| Crystal | System | Method | Distance between Ba and its nearest neighbor P in the +1 charge state [Å] | Distance of the Ba atom from the lattice site, charge +1 [Å] | Distance between Ba and its nearest neighbor P in the 0 charge state [Å] | Distance of the Ba atom from the lattice site, charge 0 [Å] | Distance between Ba and its nearest neighbor P in the -1 charge state [Å] | Distance of the Ba atom from the lattice site, charge -1 [Å] |
|---|---|---|---|---|---|---|---|---|
| cubic BP | Ba_{B} defect | HSE | 2.50 | 0.78 | 2.53 | 0.79 | 2.59 | 0.78 |